Computed values

| Compound | Symmetry | Case | Theory | Al-P bond length (most elongated bond of this type) under a shear strain of 0% [angstrom] | Al-P bond length (most elongated bond of this type) under a shear strain of 1.4% [angstrom] | Al-P bond length (most elongated bond of this type) under a shear strain of 3.5% [angstrom] | Al-P bond length (most elongated bond of this type) under a shear strain of 7% [angstrom] | Al-P bond length (most elongated bond of this type) under a shear strain of 10.5% [angstrom] | Al-P bond length (most elongated bond of this type) under a shear strain of 14% [angstrom] |
|---|---|---|---|---|---|---|---|---|---|
| cubic AlP | F-43m, cubic | in shear on (111) along [-1-12], other stresses relaxed | r2SCAN | 2.370 | 2.370 | 2.371 | 2.375 | 2.381 | 2.389 |